RuSi (Pm-3m), Rh interstitial defect by RPBE on r²SCAN geometries (remark: not checked against measurements) => solution energy of Rh relative to bulk Rh 6.34 eV
RhSi (Pnma), La on Si's site, rich limits set by the pure elements or spontaneous vacancies, ignoring other compounds by RPBE on r²SCAN geometries (remark: not checked against measurements; may not be converged with the cell's size) => defect formation energy of dissolved La, Rh-rich chemical potentials, bulk La reference 1.23 eV, defect formation energy of dissolved La, Si-rich chemical potentials, bulk La reference 2.81 eV
an extra Rh atom in amorphous SiO2 of ordinary density, built by bond switching, charge +2, Fermi level at mid-gap, mean over cells' lowest sites by r2SCAN (remark: not checked against measurements; the glass is a bond-switching model) => solution energy referenced to bulk Rh 6.06 eV, E_sol (ref. free Rh atom) 0.65 eV
NW (Pm-3m), Rh-for-W substitution, rich limits from the elemental reference phases or the onset of spontaneous vacancy formation, neglecting secondary compound phases by PBEsol on r²SCAN geometries (remark: not checked against measurements) => defect formation energy of dissolved Rh, W-rich chemical potentials, bulk Rh reference 2.16 eV, defect formation energy of dissolved Rh, N-rich chemical potentials, bulk Rh reference 1.07 eV
CTi (Fm-3m), In interstitial defect by PBEsol on r²SCAN geometries (remark: not checked against measurements; it pushes an atom of C off its site) => solution energy of In relative to bulk In 8.71 eV
an extra V atom in amorphous Ti42Si8N50, relaxed from the largest voids, mean over sites by r2SCAN (remark: not checked against measurements; a learned potential made the glass) => solution energy referenced to bulk V -0.56 eV
single interstitial Na atom in a-Ta36Si14N50, initial guess: largest voids, structure relaxed, mean across sites by RPBE on r²SCAN geometries (remark: not checked against measurements; a learned potential made the glass; the glass settled further at some sites; an estimate, as the glass settled further at some sites) => solution energy referenced to bulk Na 0.18 eV
single interstitial Ga atom in a-Ta75Si25, initial guess: largest voids, structure relaxed, mean across sites by RPBE on r²SCAN geometries (remark: not checked against measurements; a learned potential made the glass) => solution energy referenced to bulk Ga 0.98 eV
non-crystalline WO3, one H2 molecule, most stable site in a single supercell, center 2.9 Å from the nearest unperturbed host atom, shortest guest–host distance d(H–O) = 2.67 Å by r²SCAN on r²SCAN+rVV10 geometries (remark: not checked against measurements; a learned potential made the glass; its cells are open ones, with large voids; a structure isn't fully relaxed) => binding energy of the dissolved species in the host (free gas as zero, negative if bound) -0.04 eV
AuAl2 (Fm-3m), Mg on Al's site, rich limits set by the pure elements or spontaneous vacancies, ignoring other compounds by PBEsol on r²SCAN geometries (remark: not checked against measurements) => defect formation energy of dissolved Mg, Au-rich chemical potentials, bulk Mg reference -0.61 eV, defect formation energy of dissolved Mg, Al-rich chemical potentials, bulk Mg reference 0.07 eV
single interstitial Mo atom in a-ZrSiO4, q = +2, E_F = E_g/2 above the VBM, average of the lowest-energy sites of all cells by r2SCAN (remark: not checked against measurements; a learned potential made the glass) => solution energy referenced to bulk Mo 1.20 eV, E_sol (ref. free Mo atom) -4.41 eV
single interstitial Zn atom in a-Ru80P20, initial guess: largest voids, structure relaxed, mean across sites by PBEsol on r²SCAN geometries (remark: not checked against measurements; a learned potential made the glass) => solution energy referenced to bulk Zn 0.46 eV